Simulation summary

Ca2NiZn2P3 (P63/mmc, hexagonal) | DFT-r2SCAN | states at the Fermi level per eV per atom of its element (Ca 3d): 0.10 | states at the Fermi level per eV per atom of its element (Ni 3d): 1.11 | states at the Fermi level per eV per atom of its element (Zn 3d): 0.001 | states at the Fermi level per eV per atom of its element (P 3p): 0.19
Mg2RhPt (P4/mmm, tetragonal) | DFT-r2SCAN | elastic constant (C11): 228 GPa | elastic constant (C12): 66.5 GPa | elastic constant (C13): 113 GPa | elastic constant (C33): 153 GPa | elastic constant (C44): 85.9 GPa | elastic constant (C66): 57.0 GPa